Simulation summary

compound  space group  case  method  result
PdRuSi₄  R3̄m  (0001) biaxial strain, ε = +0.5%  DFT-PBE  average DOS within approximately ±0.4 eV of the Fermi level 0.355 states/eV per atom; energy difference ΔE with respect to the unstrained lattice 0.368 meV per atom; ⟨σ∥⟩ (tension positive) 0.767 GPa
TiTaC2  Fd-3m  -  r²SCAN+rVV10  average DOS within approximately ±0.4 eV of the Fermi level 0.272 states/eV per atom